At the r2SCAN level, SrAgSF in No. 129 shows a static dielectric constant of 21.3.
At the r²SCAN and r²SCAN+rVV10 level, Ba2AuAs in Fm-3m shows a static dielectric constant of 29.7.
According to r²SCAN and r²SCAN+rVV10, Cu$_6$TaNbTe$_8$ in No. 115 has a static dielectric constant of 9.5.
According to r²SCAN+U and HSE06, Cs2NaVF6 in C2/m has a static dielectric constant of 6.4.
According to r²SCAN and r²SCAN+rVV10, orthorhombic CsPbCl$_3$ in No. 62 has a static dielectric constant of 15.5. As measured, CsPbCl3 (phase not stated) has a static permittivity of 14.37 (300 K, 100 kHz to 1 MHz).
At the r2SCAN level, RbIO2F2 in Pca21 shows a static dielectric constant of 5.8.
According to r²SCAN and r²SCAN+rVV10, Ga$_4$SbAs$_3$ in No. 215 has a static dielectric constant of 14.8.
At the r²SCAN and r²SCAN+rVV10 level, wurtzite LiI shows a static dielectric constant of 4.8. In experiments on LiI (Fm-3m), the static permittivity is 16.85.
According to r2SCAN, Sc4In2O9 in P-3c1 has a static dielectric constant of 16.3.
At the r²SCAN and HSE06 level, CaIrTeO$_6$ in No. 163 shows a static dielectric constant of 9.9.
According to r2SCAN, Ba$_2$ZrTiN$_4$ in No. 99 has a static dielectric constant of 29.9.
According to r²SCAN and r²SCAN+rVV10, defect chalcopyrite ZnIn$_2$Se$_4$ has a static dielectric constant of 10.2.